## layer of (001)-oriented m-HfO2 with an amorphous SiO2 underlayer, O atom (bonded to 3 Hf at 2.04 to 2.09 Å; 5.9 Å into the monoclinic HfO2 from the interface) in a stack
r2SCAN ΔSCF on HSE06 geometries results
remark: atoms' shifts narrowly missed their lab check; one small model of the interface
O 1s binding energy shift with respect to the average peak position within the monoclinic HfO2: -0.08 eV

## reaction Ru(CH2CHCH2)2(cod)* + O* → Ru(CH2CHCH2)2* + cyclo[CH(O)CH2CH2CHCHCH2CH2CH]* on Ru(0001), cod: 1,5-cyclooctadiene
r2SCAN+rVV10//rev-vdW-DF2 results
remark: the same calculation in rev-vdW-DF2 missed its lab check; only an estimate, as no saddle converged
activation energy Ea (reference: reactants adsorbed separately): 2.08 eV

## hydroxylated monoclinic HfO2(-111), with 2.3 terminal OH and 2.3 bridging OH per nm², C atom (in C9H17HfN2O3; bonded to 2 H, N and O) of the adsorbed product of the step O-Hf(C5H5)(NMe2)2* + O3 → O-Hf(C5H5)(NMe2)(NMeCH2-OOOH)* (earlier: HfCp(NMe2)3 binds at O-H and loses NMe2 as HNMe2), coverage 0.76 per nm²
r2SCAN+rVV10 results
remark: the product may have lower forms
shortest C–H bond length: 1.09 angstrom
length of the longest carbon–hydrogen bond: 1.10 angstrom
interatomic distance between bonded C and N atoms: 1.46 angstrom
interatomic distance between bonded C and O atoms: 1.46 angstrom
height along the surface normal, measured from the adsorbate-free slab's topmost heavy atom: 1.6 angstrom

## 180° DW on (100) in o-ZrO2 (Pca21), with the tetragonal pattern kept and the polar layers shifted by half a cell, strained across the polar axis by 0% along a and +3% along b
DFT (PBEsol) results
remark: not checked against measurements
domain wall energy: 301.4 mJ/m²
polarization jump across the domain wall, O kept within its cation tetrahedron: 99.2 μC/cm²

## amorphous mixed oxide of indium, gallium and zinc in the atomic proportions 1:1:2, In atom (with a share of the trapped electrons; neighbours O at 2.10, 2.15, 2.19 and 2.31 Å; nearest metal In at 2.80 Å; 2.64 Å from the defect) at interstitial H (charge -1; as a hydroxyl; nearest metals Ga at 2.4 Å, In at 2.6 Å, Zn at 2.9 Å, Ga at 3.1 Å and Ga at 3.3 Å)
LAK ΔSCF on r2SCAN geometries results
remark: not checked against measurements; a learned potential made the glass; metals trap two of the electrons, and in HSE06 such forms are almost never as stable as charge +1; includes a lasting rearrangement of the glass; without the cell's charged background, about 0.2 eV higher per unit of positive charge
In 3d BE shift vs. mean In BE of the defect-free film: -0.43 eV

## pristine Si(100) in the p(2×2) asymmetric-dimer structure, one impact of a neutral 15 eV Ar atom, incident along the normal, aimed at a point 0.1 Å from the highest Si atom, on a line that passes 0.10 Å from Si at the top and 1.82 Å from Si 1.4 Å below the top, slab at 0 K, depths below the host's highest atom, negative above it
r2SCAN molecular dynamics results
remark: one trajectory, not a mean
instantaneous separation r between the projectile and its nearest neighbour at 1.3 fs: 3.80 angstrom
instantaneous separation r between the projectile and its nearest neighbour at 8.9 fs: 3.15 angstrom
instantaneous separation r between the projectile and its nearest neighbour at 16.7 fs: 2.52 angstrom
instantaneous separation r between the projectile and its nearest neighbour at 24.9 fs: 1.95 angstrom
instantaneous separation r between the projectile and its nearest neighbour at 32.5 fs: 1.69 angstrom
instantaneous separation r between the projectile and its nearest neighbour at 36.9 fs: 1.77 angstrom

## HfZrO4 [P-1], interstitial Na, an ordered alloy
r2SCAN meta-GGA results
shortest Na–O bond length, q = 0: 2.06 angstrom

## bare TaC(100)
RPBE ΔSCF on r2SCAN+rVV10 geometries results
remark: its lab check passed, but had no case like this; its calibration, in a metal, may not carry over
Ta 4f7/2 XPS binding energy in the bulk interior, Fermi-level referenced and calibrated to a single measured line: 23.48 eV

## alpha-quartz silica [P3221], H–F defect pair (H(i)–F(i)), net spin 1 μB at charge -1 and 0 μB at charge -2
r2SCAN + one-dimensional multiphonon theory with HSE06 coupling results
remark: one charge is never the lowest (negative U); the pair isn't bound at some charges; the repulsion is overstated; such values missed their lab check badly, and real capture can be far faster
direct multiphonon electron capture cross-section at 300 K, charge state -1: 3.6e-18 cm²

## Mo(110) (clean surface), reaction [C5H13O2Si]* + Mo(PhEt)2 → [C5H13O2Si]Mo(PhEt)* + PhEt (Mo(PhEt)2 = bis(ethylbenzene)molybdenum) at a full inhibitor layer of trimethoxy(propyl)silane (bound by Si(nPr)(OMe)3 → SiC5H13O2* + CH2O* + ½ H2; 2.0 per nm²), 1.54 nm² cell, gas at 10 Pa
transition-state theory on optB88-vdW//r2SCAN+rVV10 results
remark: not checked against measurements; from a constrained structure, not a true saddle; with estimated vibrations
log10 of the rate constant from the adsorbed state in s⁻¹ at 250 °C: -2.4

## gas-phase reaction Ni(iPr-fmd)2 → Ni(iPr-fmd) + iPr-fmd, iPr-fmd: N,N'-diisopropylformamidinato
a collision-limit estimate on ωB97M(2)//PBE0-D3(BJ) results
remark: not checked against measurements; a ground state's spin is unsure
log10 of the upper limit to the high-pressure-limit rate constant (s⁻¹) at 200 °C: -19.4
log10 of the upper limit to the high-pressure-limit rate constant (s⁻¹) at 300 °C: -12.2
log10 of the upper limit to the high-pressure-limit rate constant (s⁻¹) at 400 °C: -7.1

## HfO2 (polar orthorhombic Pca2₁) doped with Sr on 3.12% of the cation sublattice and charge-balanced by vacancies on 1.56% of O sites, (111) film at +1% biaxial strain, one quasi-random Hf31SrO63 cell, uniform polarization reversal with the polar and spacer layers swapping roles
HSE06 on r2SCAN+rVV10 geometries results
remark: not checked against measurements; may be too low, as this method's own top may lie elsewhere; another path to the same state is lower
barrier height for polarization switching: 50.0 meV per formula unit

## rutile tin dioxide, Mg-on-Sn substitution (Mg(Sn)), charge 0, spin 1, about C2v symmetry, nucleus: O with 2 Sn at 2.03 Å and 1 Mg at 2.07 Å, 2.89 Å from the atom with the most spin, mean of 2 alike
HSE06 hybrid DFT results
oxygen-17 hyperfine interaction tensor eigenvalue closest to zero: -0.13 MHz
¹⁷O HFC principal value Aii (second largest in magnitude): -2.41 MHz
¹⁷O principal hyperfine coupling constant (largest in magnitude): -9.10 MHz
A_iso^core(¹⁷O): 2.94 MHz

## the gas-phase dissociative ionization e⁻ + TiCl(OEt) → Ti(OEt) + Cl⁺ + 2 e⁻
B2GP-PLYP-D3(BJ)//ωB97X-D3(BJ) results
remark: not checked against measurements; a ground state's spin is unsure
thermochemical threshold at 0 K: 18.28 eV

## gas-phase reaction BF3(OMe2) → BF3 + Me2O
PBE0-D3(BJ) results
remark: this method missed its lab check
BDE_298: 53.8 kJ/mol
ΔS_rxn at 298 K and 1 bar: 155 J/(mol K)

## gas-phase reaction GeH3F → GeH2 + HF
transition-state theory on r2SCAN-D4//PBE0-D3(BJ) results
remark: not checked against measurements
base-10 logarithm of the high-pressure limiting rate constant (in s⁻¹) at 200 °C: -12.6
base-10 logarithm of the high-pressure limiting rate constant (in s⁻¹) at 300 °C: -7.9
base-10 logarithm of the high-pressure limiting rate constant (in s⁻¹) at 400 °C: -4.6

## wurtzite aluminum nitride [P63mc], Zn interstitial (Zn(i)), neutral, 1e20 defects/cm³, 300 K, relaxation-time approximation
r2SCAN + T-matrix and Boltzmann transport results
remark: this method missed its lab check
phonon frequency at 50% cumulative lattice thermal conductivity: 3.4 THz
MFP at the 50% point of the phonon thermal conductivity accumulation function: 150 nm

## amorphous In-Ga-Zn oxide (In:Ga:Zn = 2:1:2), O atom (bonded to 3 In and 1 Zn; 2.69 Å from the defect) at an O vacancy (charge +2; the missing O was bonded to 3 In; nearest metals In at 2.2 Å, In at 2.9 Å, In at 3.0 Å, Zn at 3.1 Å and Ga at 3.6 Å)
r2SCAN meta-GGA results
remark: not checked against measurements; a learned potential made the glass; without the cell's charged background, about 0.2 eV higher per unit of positive charge; with the core hole its sign may differ
O 1s binding energy shift without final-state effects, relative to the O average in the defect-free film: 0.36 eV
initial-state oxygen 1s core-electron binding energy minus that of the same atom without the defect: 0.42 eV

## nickel monoaluminide [Pm-3m], Ru-on-Al substitution (Ru(Al))
r2SCAN meta-GGA results
remark: not checked against measurements
ΔEf relative to the most stable Ru site (Ni-rich limit set by E_f = 0 for a native defect): 0.91 eV
ΔEf relative to the most stable Ru site (Al-rich limit set by E_f = 0 for a native defect): 2.97 eV
E_f − E_f,min for Ru sites at mid-range chemical potentials: 1.94 eV

## Si(001)-(2×1), bare except at the reaction site, reaction Cl* + H* → HCl(g) (recombinative desorption) at the two atoms of one dimer (Ge-Cl and Ge-H), 2.36 nm² cell
HSE06-D3(BJ)//r2SCAN+rVV10 results
remark: not checked against measurements
E_rxn to fully separated products: 1.93 eV
E_rxn, adsorbed final state, no desorption: 1.57 eV
desorption energy of the gaseous product: 0.36 eV

## heterobilayer with HfSe2 on top of polar CuInP2Se6, √3×√3 on 1×1 cells, rotated by 30°, the polar layer strained to fit, the polar layer's dipole towards HfSe2, which lies on its side with the Cu
rev-vdW-DF2 results
remark: not checked against measurements
Ev vs. top-surface vacuum level: -5.665 eV
conduction band minimum relative to the top vacuum level: -5.177 eV

## Hf0.5Zr0.5O2 (polar orthorhombic Pca2₁) doped with Ga on 6.25% of the cation sublattice and charge-balanced by vacancies on 1.56% of O sites, (001) film at +1% biaxial strain, one quasi-random Hf15Zr15Ga2O63 cell
DFT-LDA results
remark: not checked against measurements
unit-cell edge length a: 5.237 angstrom
lattice parameter b: 5.035 angstrom
c-axis length: 4.980 angstrom

## gas-phase reaction MoF3 → MoF2 + F
PBE0-D3(BJ) results
initial-state Mo-F bond length for the ligand that is lost: 1.852 angstrom
total bond order to the leaving ligand (Wiberg-Mayer analysis): 0.80
relaxed force constant of the bond that breaks: 433 N/m
Bader charge of the leaving ligand in the reactant: -0.65 e
vertical electronic dissociation energy (unrelaxed fragments): 527 kJ/mol

## gas-phase ion-pair formation e⁻ + LaCp → La⁺ + Cp⁻ + e⁻
ωB97M-V//ωB97X-D3(BJ) results
remark: not checked against measurements; a ground state's spin is unsure; spin-contaminated; an atom's spin-orbit lowering may be too small
thermochemical threshold at 0 K: 7.80 eV

## amorphous InGaZnO4, O atom (bonded to 3 In and 1 Zn; 3.68 Å from the defect) at interstitial H (charge -1; as H on metal; nearest metals In at 1.9 Å, In at 2.2 Å, Ga at 2.6 Å, Ga at 2.6 Å and Zn at 2.8 Å)
HSE06 on r2SCAN geometries results
remark: such values missed their lab check; a learned potential made the glass; usually not the lowest form at this charge
nuclear quadrupole coupling constant C_Q of ¹⁷O: 3.21 MHz

## W(110) (clean surface), inhibitor layer of diethyl sulfide (bound by Et2S → C2H5S* + C2H5*), 1.48 nm² cell, 0.7 molecules per nm²
r2SCAN+rVV10 results
covered area fraction (van der Waals spheres): 0.25
largest opening diameter: 8.2 angstrom
mean thickness of the molecular layer, from the surface to each molecule's top atom: 5.0 angstrom

## aqueous cleavage of the Zn-O bond of Zn(OH)(H2O)2-OIn(OH)2(H2O) (a cluster model of an oxide of In, Ga, Zn or Sn, such as IGZO or ITO) by acid hydrolysis with H3O⁺, 3 further explicit waters, etchant at 1 mol/L, hydrolysis
ωB97M-V/SMD//B3LYP-D4 results
remark: this method missed its lab check; the metal has fewer neighbors than in many solids, so may react far more easily than its film; the metal may hold too few waters; ωB97M-V's barriers on metals are below measured ones; forms with a further bridge, which can be much lower, were left out
Δ‡G at 25 °C (greatest increase from the reactants or any preceding local minimum): 31.9 kJ/mol
common logarithm of the transition-state theory (TST) rate per bond per second in 1 molar etchant at 25 °C: 7.2

## nucleophilic cleavage by F⁻ of the Si–N bond in the SiF3-NHSiH3 cluster model of Si3N4 in aqueous media, no further explicit waters, etchant at 1 mol/L, associative path
ωB97M-V/SMD//B3LYP-D4 results
remark: this method missed its lab check; with so few waters the separated reactants lie too high, so the etchant seems too reactive
ΔGRC relative to isolated reactants (T = 25 °C): -21.7 kJ/mol
activation free energy from the separated reactants to the first transition state (Si–F bond formation) at 25 °C: -9.2 kJ/mol
G_rel of the intermediate (adduct, 25 °C, separated reactants as reference): -115.1 kJ/mol
ΔG(separated reactants → product complex) at 25 °C: 103.6 kJ/mol

## α-alumina [R-3c], O monovacancy (V(O)), net spin 1 μB at charge -1 and 0 μB at charge -2
HSE06 hybrid DFT results
remark: one charge is never the lowest (negative U); such values missed their lab check
structural relaxation energy of the q = -1 state from the atomic positions of the q = -2 state: 1.48 eV
SHR in charge state -1, from the geometry of charge state -2: 27
effective phonon energy at charge -1, -1/-2 configuration coordinate: 46 meV
structural relaxation energy of the q = -2 state from the atomic positions of the q = -1 state: 1.32 eV
SHR in charge state -2, from the geometry of charge state -1: 23
effective phonon energy at charge -2, -1/-2 configuration coordinate: 47 meV

## HfO2 (polar orthorhombic Pca2₁) doped with Ni on 3.12% of the cation sublattice and charge-balanced by vacancies on 1.56% of O sites, stress-free, one quasi-random Hf31NiO63 cell, single domain, axis 1 the long one and 3 along the polarization as counted from fluorite
DFT (PBEsol) results
remark: not checked against measurements
d33: -1.7 pm/V
d31: -2.5 pm/V
d32: -1.9 pm/V
d15: -2.5 pm/V
d24: 7.5 pm/V
clamped-film piezoelectric coefficient d33,f along c: -3.13 pm/V

## H interstitial in amorphous In-Ga-O (In:Ga = 1:2), 180-atom sample no. 7
HSE06 hybrid DFT results
remark: a learned potential made the glass; not checked against measurements; the RPA puts such levels lower in energy
Ec − E(+1/-1) between the ground-state sites of the two charge states (q = -1: hydride only): -0.70 eV
EC − ε(+1/-1) with each charge state at its lowest-energy site: -0.50 eV

## Ruddlesden-Popper-type Ca2TiO4, (001) film at 0% biaxial strain, space group Pbca, the ideal Ruddlesden-Popper cell's axes a ≤ b
DFT (PBEsol) results
remark: the same calculation in PBEsol on the r2SCAN+rVV10 structure missed its lab check
electronic contribution to the permittivity along a: 5.13
ε^∞_bb: 5.13
high-frequency relative permittivity parallel to the c axis: 4.80